Simulation summary

According to r²SCAN, Nb₉B₂N₈ (P6̄m2, no. 187) has a B0 of 325 GPa.

At the r²SCAN level, TiNb₃O₆ (R3̄, no. 148) shows a B0 of 164 GPa.